Calculated properties

| formula | symmetry | theory | remark | result |
|---|---|---|---|---|
| NiPdTe₃ | Pm | r2SCAN | - | CIELAB lightness L* 84; a* (CIELAB colour) 1; CIELAB b* (+ yellow, − blue) 4; chroma C* 4 |
| LiPuClF4 | C2/m | HSE06 | - | computed smallest direct gap 2.85 eV |
| Co₅Si | Cmmm | r2SCAN | - | bulk resistivity times mean free path along the axis where the product is largest 14.8 ×10⁻¹⁶ Ω m²; transport spin polarisation 37 % |
| Ti₅Rh | P4/mmm | r2SCAN | - | shear modulus 56.9 GPa; tensile modulus 149 GPa; Poisson's ratio 0.31; theoretical density 5.77 g/cm^3; bulk modulus of elasticity 128 GPa; universal anisotropy index A^U 0.83 |
| Fe₄B₃ | Pnma | r2SCAN | - | nearest-neighbour spacing d(B–B) 1.75 Å; NN Fe–B separation 2.05 Å |
| Ti3SnB | Pm-3m | r2SCAN | - | NN Ti–B separation 2.15 Å; NN Ti–Sn separation 3.04 Å |
| NaLi₂SbCl₈ | P1̄ | r²SCAN+rVV10 | - | mean atoms-in-molecules (AIM) basin volume for Na 9.5 Å3; mean atoms-in-molecules (AIM) basin volume for Li 3.6 Å3; mean atoms-in-molecules (AIM) basin volume for Sb 12.3 Å3; mean atoms-in-molecules (AIM) basin volume for Cl 32.8 Å3 |
| La2Pt4ZnGa3 | P-4m2 | r2SCAN | - | bulk resistivity times mean free path along the axis where the product is largest 27.3 ×10⁻¹⁶ Ω m² |
| Ca₃SiO₄Cl₂ | P2₁/c | r²SCAN shifted to the HSE06 gap | - | refractive index at 589 nm for light polarized along b 1.69; n_a(589 nm) 1.71; refractive index along c* at a wavelength of 589 nm 1.71 |
| Nb₂Ru₂In | Cmcm | r2SCAN | - | mean ε2 over 800–2500 nm (interband only, no Drude term) 36 |
| Ge₅Se₆ | C2/m | r2SCAN | - | 4s orbital population per Ge atom (occupied states) 1.8; DOS-weighted average of E − E_F over occupied Ge 4s states -7.28 eV; 4p orbital population per Ge atom (occupied states) 2.0; 4p orbital population per Se atom (occupied states) 4.3; DOS-weighted average of E − E_F over occupied Se 4p states -3.18 eV |
| MgRhGa₂ | P2₁/c | r2SCAN | - | Mg-site V_zz -1.16 ×10²¹ V/m²; EFG asymmetry (Mg) 0.26; magnitude of the Mg quadrupole coupling constant 5.56 MHz; maximum magnesium nuclear quadrupole resonance (NQR) frequency 1.65 MHz; Rh-site V_zz -2.11 ×10²¹ V/m²; EFG asymmetry (Rh) 0.73 |
| CoPdPt₂ | R3m | r²SCAN + spin-orbit coupling | - | magnetocrystalline anisotropy constant 5.56 MJ/m³; E_MCA 2.0 meV per magnetic atom; magnetic anisotropy field H_K 21 T; κ (magnetic hardness) 4.06; BH_max limit 84 kJ/m³; spin magnetization μ₀M 0.65 T |
| Ta₃Fe₈Al | P3m1 | r2SCAN | - | computed bandgap energy 0.00 eV |
| Ba₅Y₈Co₄O₂₁ | I4/m | r²SCAN+U | - | NN Co–O separation 2.00 Å; NN Y–O separation 2.28 Å; NN Ba–O separation 2.67 Å |
| ScHfPTe | R3m | r2SCAN | metallic, and in good metals electrons carry most of the heat | B/G 1.69; speed of sound (longitudinal) 4.79 km s⁻¹; transverse wave speed c_T 2.76 km s⁻¹; average acoustic velocity 3.06 km s⁻¹; Debye temperature 329 K; glass limit of κ_lat 0.75 W/m·K |